DFT results

YSc2In3N6 in C2/m | PBEsol | lattice parameter along the a axis 10.37 angstrom | b 4.633 angstrom | lattice parameter c 6.549 angstrom | mass density 6.770 g/cm^3 | average nearest-neighbor distance 2.258 angstrom | conventional unit-cell parameter β 108.8 °
ordered Cd0.2Zn0.8O in Cm | PBE | lattice parameter along the a axis 11.07 angstrom | b 3.322 angstrom | lattice parameter c 8.193 angstrom | mass density 5.746 g/cm^3 | average nearest-neighbor distance 2.018 angstrom | conventional unit-cell parameter β 119.5 °
Al5 Nb1 Ti2 in Pmm2, biaxial ε∥ = -3% on (100) ≡ {100}_tet | PBE | lattice parameter along the a axis 3.918 angstrom | b 4.011 angstrom | lattice parameter c 7.942 angstrom
Al1 B1 N1 P1 in R3m, oxygen substitutional on nitrogen, 1 in every 7 substituted | PBEsol | lattice parameter along the a axis 3.151 angstrom | lattice parameter c 15.94 angstrom | average distance from the dopant site to its nearest neighbor 1.745 angstrom | volumetric strain based on volume per atom -0.148 %
O6 Sr2 Ti1 Zr1 in I4/m | PBEsol | lattice parameter along the a axis 5.618 angstrom | lattice parameter c 8.084 angstrom
GaAlInP2As in Cm, Ge substituting for P (next to 2 Al and 2 Ga), 1 in 12 | r²SCAN | lattice parameter along the a axis 17.59 angstrom | b 4.006 angstrom | lattice parameter c 8.054 angstrom | average distance from the dopant site to its 4 nearest neighbors 2.458 angstrom | volumetric strain based on volume per atom 0.699 %
CoNiB2 in Amm2, Au substituting for Co, 25% Au | PBEsol | lattice parameter along the a axis 3.001 angstrom | b 2.995 angstrom | lattice parameter c 7.367 angstrom | average distance from the dopant site to its 7 nearest neighbors 2.328 angstrom | volumetric strain based on volume per atom 6.968 %
Se3 Te1 in P3_121 | PBE+D3(BJ) (remark: doubtful) | lattice parameter along the a axis 8.281 angstrom | lattice parameter c 5.353 angstrom
CoPtSi4 in P4/mmm | PBEsol | lattice parameter along the a axis 3.826 angstrom | lattice parameter c 5.806 angstrom | mass density 7.158 g/cm^3 | average nearest-neighbor distance 2.349 angstrom | shortest interatomic contact 2.321 angstrom
Li1 Na1 Nb2 O6 in R3, lead substitutional on lithium, 1 in every 4 substituted | PBEsol | lattice parameter along the a axis 5.464 angstrom | lattice parameter c 13.75 angstrom | average distance from the dopant site to its 6 nearest neighbors 2.539 angstrom | volumetric strain based on volume per atom 4.289 %
Nb1 Sc1 Se2 Te2 in Pmn2_1 | PBE+D3(BJ) | lattice parameter along the a axis 3.617 angstrom | b 6.455 angstrom | lattice parameter c 13.05 angstrom | mass density 6.004 g/cm^3 | average nearest-neighbor distance 2.679 angstrom | mean spacing of neighbouring layers 6.526 angstrom
Ga2Al3P3As2 in R3m | PBE | lattice parameter along the a axis 3.958 angstrom | lattice parameter c 48.48 angstrom | mass density 3.507 g/cm^3 | average nearest-neighbor distance 2.407 angstrom | shortest interatomic contact 2.383 angstrom
ordered GaAs0.25Sb0.75 in R3m | PBE | lattice parameter along the a axis 4.318 angstrom | lattice parameter c 42.27 angstrom
cadmium tin arsenide in R-3m | r²SCAN | lattice parameter along the a axis 3.997 angstrom | lattice parameter c 19.80 angstrom | mass density 6.928 g/cm^3 | average nearest-neighbor distance 2.828 angstrom | shortest interatomic contact 2.819 angstrom [experimental value: CdSnAs2 (chalcopyrite, I-42d): density = 5.72 g/cm³]
Fe3 Mn1 Ni4 in I4/mmm, chromium substitutional on iron (next to 4 Fe and 8 Ni), doped with 16.7% chromium | PBE (remark: doubtful) | lattice parameter along the a axis 5.023 angstrom | lattice parameter c 7.211 angstrom | average distance from the dopant site to its 12 nearest neighbors 2.518 angstrom | volumetric strain based on volume per atom -0.962 %
Al1 Mn1 Ni1 in P6_3/mmc | PBE | lattice parameter along the a axis 4.134 angstrom | lattice parameter c 5.138 angstrom | mass density 6.141 g/cm^3 | average nearest-neighbor distance 2.448 angstrom | shortest interatomic contact 2.387 angstrom
Ti2VCN2 in Immm | PBEsol | lattice parameter along the a axis 2.968 angstrom | b 4.151 angstrom | lattice parameter c 8.918 angstrom | mass density 5.643 g/cm^3 | average nearest-neighbor distance 2.075 angstrom | shortest interatomic contact 2.075 angstrom
Se4 Sn1 Zr1, 2D slab | LDA | lattice parameter along the a axis 3.681 angstrom | b 6.649 angstrom | average nearest-neighbor distance 2.668 angstrom | out-of-plane distance between the outermost atoms 3.183 angstrom | avg. distance from Se to its 3 NNs 2.688 angstrom
MgCdZnO3 in Cm, La substituting for Mg (site 1 of 2), 25% La | PBEsol | lattice parameter along the a axis 12.28 angstrom | b 3.460 angstrom | lattice parameter c 8.073 angstrom | average distance from the dopant site to its 4 nearest neighbors 2.282 angstrom | volumetric strain based on volume per atom 5.408 %
Hf1 Os2 in P6_3/mmc, zirconium substitutional on hafnium, 1 in every 12 substituted | PBE | lattice parameter along the a axis 5.210 angstrom | lattice parameter c 8.572 angstrom | average distance from the dopant site to its 16 nearest neighbors 3.096 angstrom | volumetric strain based on volume per atom 0.084 %
Ge6 Si1 Sn5 in P3m1 | PBEsol | lattice parameter along the a axis 4.223 angstrom | lattice parameter c 21.18 angstrom
In1 N6 Sc3 Y2 in Cm | PBEsol | lattice parameter along the a axis 16.91 angstrom | b 3.284 angstrom | lattice parameter c 5.711 angstrom | mass density 5.674 g/cm^3 | average nearest-neighbor distance 2.262 angstrom | conventional unit-cell parameter β 109.3 °
SnGe3 in R3m | PBEsol | lattice parameter along the a axis 4.174 angstrom | lattice parameter c 20.49 angstrom
Co4 Nb1 Ti1 in F-43m, scandium substitutional on niobium, 1 in every 4 substituted | PBEsol | lattice parameter along the a axis 6.604 angstrom | average distance from the dopant site to its 16 nearest neighbors 2.799 angstrom | volumetric strain based on volume per atom 0.564 %